Compound, Case, Method, Remark, Vertical level for charge +1 → 0 above the VBM of orthorhombic Hf0.5Zr0.5O2 [eV], "Structural relaxation energy after vertical charging, q = +1 to q = 0 [eV]", Vertical level for charge 0 → +1 above the VBM of orthorhombic Hf0.5Zr0.5O2 [eV], "Structural relaxation energy after vertical charging, q = 0 to q = +1 [eV]", "Offset ΔQ of the potential energy minima in the configuration coordinate diagram, +1/0 [amu^½ Å]"
vacant O site near the interface of orthorhombic-phase Hf0.5Zr0.5O2(100) on amorphous Al2O3, "distance to interface 1 = 1.3 Å, in a-Al2O3, Al coordination number 3", DFT-HSE06, one site in one model; a metastable level; this method missed its lab check; includes rebonding, 5.13, 1.80, 1.39, 1.94, 6.6